PBEsol ΔSCF on r2SCAN+rVV10 geometries run on hydroxylated alpha-phase Al₂O₃ (0001) with 15.3 × 10¹⁴ bridging OH groups per cm², Cl atom (in CH3AlClO3; bonded to Al; accepting an H bond from O) of the adsorbed product of the step O-AlMeCl* + O3 → O-AlCl(OOOMe)* (earlier: AlMe2Cl monomer binds at O-H and loses Me as CH4), adsorbed at an areal density of 0.73/nm² (remark: its lab check passed, but had no case like this; the product may have lower forms) finished: core-level Cl 2p3/2 binding energy (from the vacuum level of the adsorbate-free surface, calibrated to one measured line) = 202.51 eV
r2SCAN on r2SCAN+rVV10 geometries run on clean Ti(0001) surface, C atom (in C6H12NSi2; bonded to 3 H and Si; C-Si 1.86 Å) of reacted SiMe3(NHSiMe3) (split into C6H12NSi2 (on Ti) and 7 × H (on Ti)), adsorbed at an areal density of 0.84/nm² (remark: other products may be lower; the hole is probably overscreened in this small cell; a charge-transfer final state, so the main line may lie higher) finished: Bader charge of C (with the core hole, counting its charge) = -1.38 e, adsorbate's gain of Bader electrons with the core hole (which overstates the charge transfer) = 0.64
ωB97X-D3(BJ) run on gas-phase ligand exchange MoOCl3 + Al(N(CH3)2)3 → MoO(N(CH3)2)Cl2 + Al(N(CH3)2)2Cl finished: Mo-Cl distance (reacting bond in the first reactant) = 2.24 Å, Mo-Cl Mayer bond order (reacting bond in the first reactant) = 1.09, Hirshfeld charge on the Mo in the first reactant = 0.76 e, Al-N distance (reacting bond in the second reactant) = 1.78 Å, Al-N Mayer bond order (reacting bond in the second reactant) = 1.11, Hirshfeld charge on the Al in the second reactant = 0.58 e
r2SCAN+rVV10//rev-vdW-DF2 run on H abstraction from adsorbed AlH₃(N(CH₃)₃) to give adsorbed AlH₂(N(CH₃)₃) and adsorbed H on Mo(110) with 5.3 I nm⁻² preadsorbed, slab area 1.12 × 10⁻¹⁴ cm² per cell (remark: the same calculation in rev-vdW-DF2 missed its lab check on clean surfaces' barriers) finished: energy of the transition state relative to the gas-phase reactant = -2.47 eV, energy of the transition state less that on the clean surface, both relative to the gas = 1.41 eV
r2SCAN ΔSCF on r2SCAN+rVV10 geometries run on hydroxylated anatase TiO2(001), with 4.7 terminal OH per nm², C atom (in C2H3O2; bonded to 3 H and C) of the adsorbed product of the step OH* + AcOH → OAc* + H2O, coverage 0.78 per nm² (remark: the real surface's full reconstruction is left out; the product may have lower forms) finished: core-level C 1s binding energy (from the vacuum level of the adsorbate-free surface, calibrated to one measured line) = 290.50 eV
r2SCAN on HSE06 geometries run on o-hafnium(IV) oxide [Pca2₁, orthorhombic], nearest-neighbor Ta_Hf–La_Hf pair, charge +1, spin 1/2, about C1 symmetry, nucleus: O with 1 O at 2.07 Å, 2 Hf at 2.08 to 2.09 Å and 1 La at 2.31 Å, with the most spin (remark: a lower, rearranged state exists; the electron may be partly the host's own; in a test radical the isotropic part was over 25% off the all-electron value) finished: isotropic ¹⁷O hyperfine coupling a = -81.9 MHz, axial ¹⁷O hyperfine coupling b (A∥ = a + 2b) = -80.1 MHz
r2SCAN run on tantalum(III) nitride [P6̄2m, hexagonal], Rh_Ta defect, most stable of the symmetry-inequivalent sites, chemical-potential limits from the pure elements or the onset of spontaneous vacancies, other compounds neglected (remark: not checked against measurements; may not be converged with the cell's size) finished: solution energy (Ta-rich, Rh from bulk Rh) = 3.38 eV, solution energy (N-rich, Rh from bulk Rh) = 0.68 eV
r2SCAN+rVV10 run on a shorted capacitor of tetragonal (P4mm) PbZr0.5Ti0.5O3 (001) between Ni(001) electrodes, 17 cation planes thick, ending in (Zr,Ti)O2, ordered alloy, fcc Ni strained to fit the film, abrupt single-domain model (remark: not checked against measurements) finished: out-of-plane strain in the film's middle (relative to the bulk at the same in-plane lattice) = -1.1 %, mean out-of-plane polar cation-anion offset in the bulk = 0.42 Å
HSE06 on r2SCAN+rVV10 geometries run on monoclinic P21/c HfO₂ with 6.25% cation-site Eu doping and 1.56% of O sites vacant for charge compensation, stress-free, Hf₃₀Eu₂O₆₃ SQS supercell, one configuration (remark: not checked against measurements; 4f levels left out) finished: computed band gap (counting any defect levels) = 5.5 eV
r2SCAN run on RuTi [Pm-3m], Si on Ru's site (remark: not checked against measurements) finished: solution energy (against bulk Si and bulk Ru) = 1.07 eV
r2SCAN ΔSCF on r2SCAN+rVV10 geometries run on clean (001)-oriented C54 TiSi₂ surface, C atom (bonded to H, 2 C and Zr; one of 5 alike) of intact adsorbed ZrCp(NMe2)3, adsorbed at an areal density of 0.64/nm² (remark: not checked against measurements; the thin slab distorts; the surface is metastable, as it has a lower form; at best metastable, as a reacted form is lower) finished: initial-state part of the C 1s shift (relative to C bonded to H, 2 C and Zr in gaseous ZrCp(NMe2)3, after adding the adsorbate-free surface's work function) = 0.91 eV
PBEsol ΔSCF on r2SCAN+rVV10 geometries run on (0001) face of low quartz (α-SiO₂), terminated by geminal silanols at 9.7 per nm², C atom (in C6H20AlN3; bonded to 3 H and N; C-N 1.45 Å) of reacted Al(NMe2)3 (turned into C6H20AlN3 (with H2 from the slab, on O)), adsorbed at an areal density of 0.70/nm² (remark: its lab check passed, but had no case like this; other products may be lower) finished: core-level C 1s binding energy (from the vacuum level of the adsorbate-free surface, calibrated to one measured line) = 291.12 eV
r2SCAN on HSE06 geometries run on diamond-cubic Ge [Fd-3m], Mo on Ge's site, at the measured lattice, charge 0, spin 1, about Td symmetry, nucleus: Mo with 4 Ge at 2.48 to 2.49 Å, part of the defect and with the most spin (remark: not checked against measurements) finished: quadrupole coupling eQVzz/h of ⁹⁵Mo = 0.00 MHz
r2SCAN run on B-diniobium pentoxide, B_Nb defect (remark: this charge state isn't settled) finished: distance from the B atom to its nearest neighbour, O (charge +4) = 1.46 Å, displacement of the B atom from the lattice site (charge +4) = 1.68 Å
r2SCAN with a full core hole run on amorphous In-Ga-Zn oxide (In:Ga:Zn = 1:3:6), O atom (of a hydroxyl; neighbours Ga at 1.93 Å (which has 4 O), Zn at 2.09 Å (4 O); H at 0.971 Å; 0.97 Å from the defect) at interstitial H (charge +1; as a hydroxyl; nearest metals Ga at 2.5 Å, Zn at 2.6 Å, In at 3.0 Å, Zn at 3.0 Å and Zn at 3.1 Å), 1 eV broadening, energy scale calibrated to ZnO's measured peak (remark: such values missed their lab check; a learned potential made the glass) finished: onset of the O K-edge absorption (where the cross-section reaches 0.25 Mb) = 533.72 eV, centroid of the O K-edge absorption (over 528 to 548 eV) = 539.14 eV, peak energy of the O K-edge absorption (the only peak) = 536.0 eV
r2SCAN on r2SCAN+rVV10 geometries run on amorphous Y₂O₃ network, reaction Y-O + NH3 → Y-NH2 + H-O of one molecule with one Y-O bond, attack at the Y of one YO6 unit, on a typical 2.44 Å bond whose leaving O is shared by 4 Y at 100°, 106° and 142° to it (remark: barely checked against measurements; a learned potential made the glass; other bonds change too; probably about 0.2 eV too low, to judge by coupled cluster on molecules; the search is unsure in glasses with a metal; includes the molecule's move from another atom, where it may react more easily; the attacked bond doesn't fully break) finished: activation barrier (from the molecule's lowest state beside the bond) = 1.45 eV
DD-RSH-CAM run on luzonite-type Ga₃AlAs₄, Pb_Ga defect, chemically ordered alloy finished: distance from the Pb atom to its nearest neighbour, As (charge +1) = 2.64 Å, displacement of the Pb atom from the lattice site (charge +1) = 0.00 Å, distance from the Pb atom to its nearest neighbour, As (charge 0) = 2.72 Å, displacement of the Pb atom from the lattice site (charge 0) = 0.02 Å, distance from the Pb atom to its nearest neighbour, As (charge -1) = 2.78 Å, displacement of the Pb atom from the lattice site (charge -1) = 0.52 Å
HSE06 run on SiO₂/Al₀.₂₅Ga₀.₇₅N (polar faces), O atom (bonded to 1 Si at 1.66 Å; 2.6 Å from the defect's centre; 1.8 Å into the amorphous SiO2 from the interface at the N face (000-1) of Al0.25Ga0.75N) at an N dangling bond (backed by three Ga) with added H (charge +1; spin moment 1 μB; 0.4 Å into the Al0.25Ga0.75N from the interface at the N face (000-1) of Al0.25Ga0.75N) in a stack (remark: one small model of the interface; its carriers may lie in a trap of the stack's own) finished: intrinsic-atomic-orbital (IAO) charge of O (ground state) = -0.55 e
HSE06 ΔSCF on r2SCAN geometries run on amorphous In-Ga-Zn oxide (In:Ga:Zn = 2:1:3), O atom (neighbours In at 2.07 Å (which has 5 O), In at 2.12 Å (4 O), In at 2.16 Å (5 O); 2.63 Å from the defect) at interstitial H (charge -1; as H on metal; nearest metals Ga at 1.6 Å, In at 2.1 Å, In at 2.9 Å, Zn at 3.4 Å and Ga at 3.7 Å) (remark: not checked against measurements; a learned potential made the glass; usually not the lowest form at this charge; includes a lasting rearrangement of the glass; without the cell's charged background, about 0.2 eV higher per unit of positive charge) finished: core-level O 1s binding-energy shift (relative to its element's mean in the defect-free film) = -0.90 eV
DD-PBE0 on HSE06 geometries run on beta-gallium sesquioxide [C2/m, monoclinic], nearest-neighbor Li_Ga–Be_Ga pair, charge -2, spin 1/2, on the Ga site with 4 O at a mean 1.84 Å and the Ga site with 6 O at a mean 2.00 Å, about C1 symmetry, nucleus: Ga with 4 O at 1.82 to 1.86 Å, 3.57 Å from the atom with the most spin (remark: the isotropic part lacks core polarization) finished: isotropic ⁶⁹Ga hyperfine coupling a = -7.40 MHz, axial ⁶⁹Ga hyperfine coupling b (A∥ = a + 2b) = 0.38 MHz
r2SCAN run on near-interfacial V_O in model 2 of an amorphous SiO₂/InGaZnO₄ bilayer, both layers amorphous, 6.6 angstroms inside the InGaZnO₄ (amorphous) from interface 1 (remark: one site in one model; one charge is only metastable; the defect moves or rebonds away from this site; a lower structure may be missing; the same calculation in HSE06 missed its lab check) finished: transition level above valence band of amorphous InGaZnO4 (+2/+1) = 4.55 eV, transition level above valence band of amorphous InGaZnO4 (+2/0) = 2.84 eV
r2SCAN run on cobalt monosilicide [P2₁3, cubic], freestanding 1.35-nm-diameter nanowire oriented along the [110] direction, wire stoichiometry Co₄₂Si₄₂, 84 atoms in the 1D unit cell, temperature 300 K, axial current flow (remark: not checked against measurements; magnetic here, unlike the bulk, perhaps spuriously; very sensitive to the Fermi level) finished: ballistic conductance = 0.907 G₀, ballistic conductance per cross-sectional area = 0.0493 ×10¹⁵ S/m², ratio to the bulk's ballistic conductance per area = 0.748, ratio to the bulk's conductivity (at the same constant relaxation time) = 0.498, share of the ballistic conductance in the majority spin channel = 92 %
rev-vdW-DF2 run on the reaction Ru(acac)2(CO)2(g) → Ru(s) + 3 C2H4(g) + 6 CO(g) + H2(g), acac: acetylacetonate (remark: this method missed its lab check, putting depositions too far uphill) finished: electronic reaction energy = 9.16 eV, reaction free energy with each gas at 1 bar (200 °C) = 1.69 eV, reaction free energy with each gas at 1 bar (300 °C) = 0.31 eV, reaction free energy with each gas at 1 bar (400 °C) = -1.05 eV
ωB97M-V/SMD//B3LYP-D4 with no outer waters run on aqueous [Fe(C8H4O4)(H2O)4]⁺, octahedral, sextet, ligand bound by 2 carboxyl O; ligand, in any protonation state: phthalate finished: HOMO energy = -9.583 eV, LUMO energy (may be a diffuse state) = -1.771 eV, continuum solvation energy = -470.8 kJ/mol, dipole moment (about the center of mass) = 25.49 D